DFT results

When a freestanding sheet of HfSnS2Se2 [Pm] (1 layer) is calculated with DFT (LDA) (remark: doubtful), the workfunction is 6.2 eV.
When the (110) surface plane of CuSn4 [Ccce] (8.5 Å film) is calculated with DFT-PBE, the workfunction is 4.0 eV.
We ran DFT-PBEsol on the (100) surface plane of MoAs2 [I4/mmm] (5.0 Å film) and found that its workfunction is 4.3 eV.
We ran PBE+D3(BJ) on a freestanding sheet of TaNI [P3m1] (2 layers) (remark: doubtful) and found that its workfunction is 3.3 eV.
When the (110) surface plane of Fe2CoAu [Pmmm] (8.7 Å film) is calculated with DFT (LDA), the workfunction is 5.3 eV.
When the (100) surface plane of MoP2 [C2/m] (3.7 Å film) is calculated with DFT-PBE, the workfunction is 4.6 eV.
When the (010) surface plane of AuCu4Al5 [Cm] (8.2 Å film) is calculated with DFT-PBEsol, the workfunction is 4.8 eV.
When the (11-20) surface plane of Li2Zn [R3m] (5.7 Å film) is calculated with PBE+D4, the workfunction is 2.9 eV.
We ran optB86b-vdW on the (10-10) surface plane of ZrTi [P-3m1] (7.9 Å film) and found that its workfunction is 4.0 eV.
We ran DFT-PBE on the (010) surface plane of NbWCN [Cm] (8.7 Å film) and found that its workfunction is 4.2 eV.
We ran DFT-r2SCAN on the (110) surface plane of CoCu2 [C2/m] (7.1 Å film) and found that its workfunction is 4.2 eV.
When the (11-20) surface plane of Au2AgSn [P-6m2] (4.2 Å film) is calculated with PBE+D3(BJ), the workfunction is 4.4 eV.
When the (001) surface plane of Li2MnCoAs2 [P-4m2] (18.7 Å film) is calculated with DFT-r2SCAN (remark: doubtful), the workfunction is 3.4 eV.
When the (0001) surface plane of D019 WIr3 [P6_3/mmc] (6.6 Å film) is calculated with rev-vdW-DF2, the workfunction is 5.7 eV.
When the (111) surface plane of face-centered cubic Au (7.1 Å film) is calculated with DFT-PBEsol, the workfunction is 5.3 eV. As measured, it has a work function of 5.31 eV (fcc, (111) face).
We ran DFT-r2SCAN on the (11-20) surface plane of TaWMoP3 [P3m1] (9.7 Å film) and found that its workfunction is 4.4 eV.
We ran DFT (LDA) on the (001) surface plane of Pt2Mo-type VNi2 (14.8 Å film) and found that its workfunction is 5.3 eV.
We ran DFT (LDA) on the (010) surface of HfNiGeSi [P21/m] (7.3 Å film) and found that its workfunction is 4.4 eV.
We ran DFT-PBE on the (0001) surface of LiZn3 [P63/mmc] (6.6 Å film) and found that its workfunction is 4.2 eV.
We ran DFT-PBEsol on the (100) surface plane of HfTiN [Cmmm] (10.4 Å film) and found that its workfunction is 3.7 eV.
We ran WC on the (110) surface of RuCoSi2 [P4/mmm] (8.1 Å film) and found that its workfunction is 4.8 eV.
When the (0001) surface of 4H-Ge [P63/mmc] (20.0 Å film, hydrogen-capped) is calculated with DFT-PBE, the workfunction is 4.3 eV.
When the (0001) surface plane of ω-Hf (10.1 Å film) is calculated with DFT-PBE, the workfunction is 3.2 eV. Measurements on Hf (hcp, P63/mmc) find a work function of 3.9 eV (photoemission).
When the (100) surface plane of Hf2TiN3 [C2/m] (6.6 Å film) is calculated with DFT-PBEsol, the workfunction is 2.5 eV.